DFT results

We ran DFT (LDA) on cadmium substituting for aluminum in Ti3AlB4 [#47] (on 1 of 4 sublattice sites) and found that its N(E) within ~0.4 eV of EF is 0.374 states/eV per atom.